{"formula": "wurtzite AlN", "case": "Se dopant on a N site (Se_N), charge 0, spin 1/2, about Cs symmetry, nucleus: N with 4 Al at 1.88 to 1.89 Å, 1.89 Å from the atom with the most spin", "xc": "HSE06 hybrid DFT", "isotropic part of the nitrogen-14 hyperfine tensor [MHz]": 24.9, "dipolar hyperfine coupling T of ¹⁴N (A∥ = A_iso + 2T) [MHz]": 1.27, "e²Qq/h (¹⁴N) [MHz]": -0.46, "electric field gradient asymmetry parameter": 0.16, "atomic spin population (Voronoi partitioning) [electrons]": 0.036, "spin-up minus spin-down s occupation in the atom's PAW sphere [electrons]": 0.008}
{"formula": "cubic Y2O3", "sg": "Ia-3", "case": "Al on Y's site next to a vacancy of O, charge +2, C1 symmetry, atom: the defect's Al, with 4 O as neighbours", "xc": "r2SCAN meta-GGA", "remark": "the structure may be metastable in r2SCAN", "largest eigenvalue of the on-site force-constant matrix (all other atoms held fixed) [eV/Å²]": 24.9, "self-force constant along the middle principal axis with the rest of the lattice frozen [eV/Å²]": 22.1, "on-site IFC (softest axis, other atoms fixed) [eV/Å²]": 14.5}
{"formula": "interstitial H in amorphous In-Nb oxide (In:Nb = 5:1)", "case": "mean over sites", "xc": "DD-PBE0", "remark": "a learned potential made the glass; not checked against measurements", "lowest single-hop barrier for proton transfer to another O, charge +1 [eV]": 0.67}
{"formula": "sinoite (Si2N2O)", "case": "B–C complex (B_Si–C_N), in its lowest form at each charge", "xc": "DD-r2SCAN", "remark": "the pair may not be bound; not checked against measurements", "defect relaxation volume in charge state -2 at E_F = E_VBM [Å³]": 2.2, "relaxation volume ΔV_rel of the -2 charge state, Fermi energy at the conduction band edge [Å³]": -18.0, "dΔE_f/dε for (001) in-plane biaxial strain (positive in tension), q = -2, ε_F = 0 at the VBM [meV/%]": -32, "rate of change of formation energy with axial tensile strain, stress applied along [100] only, charge -2, electron chemical potential at the valence band maximum [meV/%]": -26}
{"formula": "amorphous indium-zinc oxide (1:2 In:Zn)", "case": "Zn atom (bonded to 4 O and 1 H; to 4 O without the defect; 1.96 Å from the defect) at interstitial H (charge -1; as H on metal; nearest metals Zn at 1.7 Å, Zn at 2.0 Å, In at 2.0 Å, In at 2.8 Å and Zn at 3.3 Å)", "xc": "LAK on r2SCAN geometries", "remark": "such values missed their lab check; a learned potential made the glass; it may ionize in a larger cell; usually not the lowest form at this charge", "⁶⁷Zn quadrupole coupling constant (C_Q) [MHz]": -18.8}
{"formula": "the first intermediate in the aqueous oxidation of the Cd-Te bond of Cd(OH)(H2O)2-TeH (a cluster model of CdTe) by Br2", "case": "3 further explicit waters, etchant at 1 mol/L, multistep oxidation; at this point: with the bond whole and no new group other than water on the metal", "xc": "ωB97M-V/SMD//B3LYP-D4", "WBI of the Cd–Te bond to the leaving group": 0.34, "partial charge on the central Cd from IAO population analysis [e]": 1.48, "IAO charge on the leaving Te [e]": 0.31}
{"formula": "non-crystalline HfO2 carrying 6.7 fluorine atoms per nm² of surface", "case": "F atom (bonded to 4 Hf of the surface) of reacted NF3 (split into NO (with O from the slab, with no bond to the surface) and 3 × F (on Hf)), coverage 0.84 per nm²", "xc": "PBEsol ΔSCF on r2SCAN+rVV10 geometries", "remark": "its lab check passed, but had no case like this; one small patch, and a learned potential made the glass; the surface is metastable, as it has a lower form; other products may be lower", "E_B(F 1s) (adsorbate-free surface E_vac = 0, calibrated to one experimental line) [eV]": 691.19}
{"formula": "a-InGaZnO4 (6.9 OH/nm²)", "case": "band of the Si-Cl stretch of Cl bonded to Si (the lower in wavenumber of 2 such; one mode per cell) at the reacting site after the step O-Si(SiCl3)Cl2* + H2O → O-Si(SiCl3)Cl(OH)* + HCl (earlier: Si2Cl6 binds at O-H and loses Cl as HCl; SiCl3 = trichlorosilyl), 1.2 nm² cell", "xc": "GGA-PBEsol", "remark": "such values missed their lab check in r2SCAN+rVV10; one small patch, and a learned potential made the glass; another conformer than in r2SCAN+rVV10; the product may have lower forms", "band position (harmonic approximation) [cm-1]": 443}
{"formula": "h-BN", "sg": "P63/mmc", "case": "N on B's site next to interstitial H, at the measured lattice, charge -2, spin 1/2, about C1 symmetry, nucleus: N with 1 N at 1.35 Å and 2 B at 1.50 to 1.56 Å, part of the defect and with the most spin", "xc": "PBEsol on HSE06 geometries", "isotropic part of the nitrogen-14 hyperfine tensor [MHz]": 14.0, "dipolar hyperfine coupling T of ¹⁴N (A∥ = A_iso + 2T) [MHz]": 25.1, "e²Qq/h (¹⁴N) [MHz]": 3.66, "atomic spin population (Voronoi partitioning) [electrons]": 0.462}
{"formula": "bare Ge(100), with buckled dimers (p(2×2))", "case": "reaction InMe2* → InMe* + Me* (further dissociation; following InMe3 → InMe2* + Me*; the grafted In is bonded to two Ge of the surface), 1.28 nm² cell", "xc": "transition-state theory on rev-vdW-DF2//r2SCAN+rVV10", "remark": "not checked against measurements", "log k (base 10, s⁻¹), 100 °C": 8.3, "log k (base 10, s⁻¹), 200 °C": 9.3, "log k (base 10, s⁻¹), 300 °C": 9.9, "log k (base 10, s⁻¹), 400 °C": 10.3}
{"formula": "a C dangling bond (backed by three Si, a C adatom over a second-layer C) near the interface of nitrided SiO2 on the polar faces of 4H-SiC", "case": "0.5 Å into the amorphous SiO2 from interface 1, the Si face, (0001), of 4H-SiC against nitrided SiO2, total charge -1, reaction: C-H + H in a bond of the channel → bare C + H2", "xc": "r2SCAN meta-GGA", "remark": "one path at one site in one model; the bonds that change differ from those named; a lower spin state wasn't relaxed; the same calculation in HSE06 missed its lab check", "energy of the initial state relative to the neutral dangling bond alone, H2 in the gas and an electron at the conduction edge of 4H-SiC [eV]": -3.70, "energy of the transition state relative to the neutral dangling bond alone, H2 in the gas and an electron at the conduction edge of 4H-SiC [eV]": 0.65, "energy of the final state relative to the neutral dangling bond alone, H2 in the gas and an electron at the conduction edge of 4H-SiC [eV]": -0.28}
{"formula": "reaction Ni(EtCp)2* → Ni(cyclo[C(CHCH3)CHCHCHCH])(EtCp)* + H* on Al/Ni-terminated NiAl(110) precovered with 21.9 Ni per nm²", "case": "1.64 nm² cell", "xc": "harmonic transition-state theory on rev-vdW-DF2", "remark": "this method missed its lab check on clean surfaces' barriers; the program warned about an electronic state; may be too fast, as any rise to the separated fragments isn't counted", "log₁₀ of the forward rate constant k_f (s⁻¹) at 200 °C": 7.6, "log₁₀ of the forward rate constant k_f (s⁻¹) at 300 °C": 8.5, "log₁₀ of the forward rate constant k_f (s⁻¹) at 400 °C": 9.1, "log₁₀ of the surface reaction probability per collision from the gas phase at 300 °C": 0.0}